Formula  Space group  System  Theory  Remark  Result
Ta4CuTe4Se4  F-43m  -  PBEsol  -  DOS within ~0.4 eV of EF 0.653 states/eV per atom
CrPdAs  Pnma  (001) facet, 3.8 Å thin film  HSE06  -  DOS within ~0.2 eV of EF 0.452 states/eV per atom; spin polarization around the Fermi energy 14.07 %; largest atomic spin magnetic moment 3.823 μB
Ca2MgHg3O6  C2/m  -  HSE06  -  V/N 16.0 Å³ per atom
RhCoNi2Ag2  P1  -  PET-OMat-S (machine-learned potential)  -  enthalpy of mixing ΔH_mix from the Cm end members RhCo3Ag2 and RhNi3Ag2 6.283 meV per atom
LaPd2GaGe  P4/nmm  C_i[0], cell size N_atoms = 30  MS-B86bl  -  DOS within ~0.4 eV of EF 0.579 states/eV per atom
In6AlP2As5  Cm  V_In[0] (site 3 of 6), 42-site supercell, all Δμ = 0 relative to the elemental phases  PBEsol+D3  doubtful: it includes the strain energy of another functional's geometry  ΔEf 3.36 eV
MgZrSb  -  (100) surface slab, ca. 11 Å thick, in the ordered crystal's own setting, outermost Mg sites occupied by Zn  HSEsol  -  DOS within ~0.2 eV of EF 0.274 states/eV per atom
CsO4I  I4_1/amd  -  HSE06  -  orientationally averaged effective hole mass (harmonic average) 4.919 m_0
Ba2Cu2BiS5  C2/m  (010) facet, 8.1 Å thin film  r2SCAN  -  DOS within ~0.2 eV of EF 0.508 states/eV per atom
Rh2Al3In3  Pmc2_1  -  r2SCAN  -  enthalpy of formation -0.45 eV/atom
HfTiNi2Cu2Ga2  P-4m2  neutral Ti vacancy, 32-atom cell  PBEsol  -  DOS within ~0.4 eV of EF 0.504 states/eV per atom
HfZrVTe4Se2  P1  -  r²SCAN+D3(BJ)  -  calculated bandgap energy 0.00 eV
Fr2HgF2Cl2  I4/mmm  (100) surface, 9.9 Å film  r2SCAN  -  calculated Eg^dir 3.262 eV
AgNCO  P2_1/m  Mg_Ag, sublattice concentration 1/8  rVV10  doubtful: it relaxed to a cell whose proportions differ from the given one's by over 8%  energy of substitution -2.17 eV
Mn2Fe3Pd3Ni2  P4mm  (110) facet, 3.8 Å thin film  PBEsol  not the ground state  DOS within ~0.2 eV of EF 0.879 states/eV per atom; spin polarization around the Fermi energy -54.92 %; largest atomic spin magnetic moment 4.176 μB
Co2Pd2Ni  I4mm  (110) facet, 3.7 Å thin film  PBEsol  -  net spin moment 1.05 μB per atom
SrCa3Al4O10  P1  -  PBEsol  doubtful  orientationally averaged effective hole mass (harmonic average) 1.311 m_0
Sc8CS4  R-3m  neutral S vacancy (site 2 of 2), 26-atom cell, from the pure elements  r2SCAN  -  ΔEf 4.96 eV
Rb2KCoH6  Fm-3m  -  PBEsol  -  V/N 14.3 Å³ per atom
Mg2VO4  Fd-3m  Ta substituting for Mg, 1 in 8  r2SCAN  -  energy of substitution 0.49 eV
Ti2CoNi2Si4  P3m1  V_Ni[0] (next to 5 Si and 3 Ti), cell size N_atoms = 36  r2SCAN  -  DOS within ~0.4 eV of EF 0.339 states/eV per atom
rock-salt HfN  Fm-3m  Mn substituting for Hf, 3.7% Mn  AM05  doubtful: the run may have ended in a false, metastable or unconverged electronic or spin state  DOS within ~0.4 eV of EF 0.355 states/eV per atom; net μ_spin per cell 0.000 μB; largest atomic spin magnetic moment 0.001 μB
Ni5Cu4  I4/mmm  (001) surface, 3.5 Å film  PBEsol  -  DOS within ~0.2 eV of EF 1.490 states/eV per atom; spin polarization around the Fermi energy -69.43 %; largest atomic spin magnetic moment 0.650 μB
Y2Ni2Cu3  C2/m  -  BEEF-vdW  -  DOS within ~0.2 eV of EF 0.578 states/eV per atom